First-principles data

* Ga3InAs4 (P-43m): r2SCAN+rVV10 average linear thermal expansion coefficient at 1000 K 6.7 ppm/K, average linear thermal expansion coefficient at 1300 K 6.8 ppm/K
* AlGa3N4 (Pm): r2SCAN average linear thermal expansion coefficient at 100 K 0.6 ppm/K, average linear thermal expansion coefficient at 200 K 2.2 ppm/K, average linear thermal expansion coefficient at 300 K 3.6 ppm/K, average linear thermal expansion coefficient at 400 K 4.5 ppm/K, average linear thermal expansion coefficient at 500 K 5.0 ppm/K, average linear thermal expansion coefficient at 700 K 5.5 ppm/K
* hexagonal tungsten disilicide: r2SCAN average linear thermal expansion coefficient at 100 K 3.2 ppm/K, average linear thermal expansion coefficient at 200 K 6.0 ppm/K, average linear thermal expansion coefficient at 300 K 7.1 ppm/K, average linear thermal expansion coefficient at 400 K 7.6 ppm/K, average linear thermal expansion coefficient at 500 K 7.8 ppm/K, average linear thermal expansion coefficient at 700 K 8.1 ppm/K [expt.: WSi2 (I4/mmm): linear thermal expansion coefficient = 8.21 10⁻⁶/K (273 to 1273 K)]
* GeSiO4 (P3_121): r2SCAN average linear thermal expansion coefficient at 200 K 6.2 ppm/K, average linear thermal expansion coefficient at 300 K 7.8 ppm/K, average linear thermal expansion coefficient at 400 K 8.7 ppm/K, average linear thermal expansion coefficient at 500 K 9.2 ppm/K, average linear thermal expansion coefficient at 700 K 9.8 ppm/K, average linear thermal expansion coefficient at 1000 K 10.1 ppm/K
* Cu2HgSnS4 (I-42m): r2SCAN average linear thermal expansion coefficient at 100 K 4.6 ppm/K, average linear thermal expansion coefficient at 200 K 8.5 ppm/K, average linear thermal expansion coefficient at 300 K 9.8 ppm/K, average linear thermal expansion coefficient at 400 K 10.3 ppm/K, average linear thermal expansion coefficient at 500 K 10.5 ppm/K, average linear thermal expansion coefficient at 700 K 10.8 ppm/K
* CaTa4O11 (P6322): r2SCAN average linear thermal expansion coefficient at 1000 K 5.9 ppm/K, average linear thermal expansion coefficient at 1300 K 6.0 ppm/K
* VSe (P63/mmc): r2SCAN average linear thermal expansion coefficient at 100 K 6.5 ppm/K, average linear thermal expansion coefficient at 200 K 10.1 ppm/K, average linear thermal expansion coefficient at 300 K 11.1 ppm/K, average linear thermal expansion coefficient at 400 K 11.4 ppm/K, average linear thermal expansion coefficient at 500 K 11.6 ppm/K, average linear thermal expansion coefficient at 700 K 11.8 ppm/K
* yttrium scandate (YScO3) (Pnma): r2SCAN average linear thermal expansion coefficient at 1000 K 9.1 ppm/K, average linear thermal expansion coefficient at 1300 K 9.2 ppm/K
* pabstite (SnBaSi3O9): r2SCAN average linear thermal expansion coefficient at 200 K 1.8 ppm/K, average linear thermal expansion coefficient at 300 K 2.6 ppm/K, average linear thermal expansion coefficient at 400 K 3.2 ppm/K, average linear thermal expansion coefficient at 500 K 3.6 ppm/K, average linear thermal expansion coefficient at 700 K 4.0 ppm/K, average linear thermal expansion coefficient at 1000 K 4.3 ppm/K
* RhScSr3O6 (R-3c): r2SCAN average linear thermal expansion coefficient at 1000 K 12.6 ppm/K, average linear thermal expansion coefficient at 1300 K 12.7 ppm/K
* C40 CrSi2 (P6222): r2SCAN average linear thermal expansion coefficient at 1000 K 9.1 ppm/K, average linear thermal expansion coefficient at 1300 K 9.2 ppm/K
* Ca5Si3 (I4/mcm): r2SCAN average linear thermal expansion coefficient at 1000 K 14.5 ppm/K
* AlCoLa3S7 (P6_3): r2SCAN average linear thermal expansion coefficient at 1000 K 10.4 ppm/K, average linear thermal expansion coefficient at 1300 K 10.4 ppm/K
* TaFeSi (Pnma): r2SCAN average linear thermal expansion coefficient at 100 K 3.7 ppm/K, average linear thermal expansion coefficient at 200 K 6.1 ppm/K, average linear thermal expansion coefficient at 300 K 6.9 ppm/K, average linear thermal expansion coefficient at 400 K 7.3 ppm/K, average linear thermal expansion coefficient at 500 K 7.5 ppm/K, average linear thermal expansion coefficient at 700 K 7.6 ppm/K
* Be3ZnTe4 (P-43m): r2SCAN average linear thermal expansion coefficient at 100 K 3.6 ppm/K, average linear thermal expansion coefficient at 200 K 7.1 ppm/K, average linear thermal expansion coefficient at 300 K 8.7 ppm/K, average linear thermal expansion coefficient at 400 K 9.5 ppm/K, average linear thermal expansion coefficient at 500 K 9.9 ppm/K, average linear thermal expansion coefficient at 700 K 10.3 ppm/K
* nickel orthovanadate (Ni3V2O8) (Cmce): r2SCAN+U average linear thermal expansion coefficient at 1000 K 9.0 ppm/K, average linear thermal expansion coefficient at 1300 K 9.1 ppm/K